Task: estimate the hybrid DFT (HSE06) result for oxygen vacancy with 2 incorporated hydrogen atoms near the interface of amorphous HfO2 on amorphous Al2O3 (0.1 Å from interface 1 on the amorphous Al2O3 side) (remark: one site in one model; a lower structure may be missing; the passivant doesn't stay bonded at the defect; includes a wider rearrangement of the stack; not checked against measurements).
Answer: binding energy relative to 2 separated H interstitials 4.6 Å deep in amorphous Al2O3 (positive for binding), with the Fermi level at the a-HfO2 VBM 0.45 eV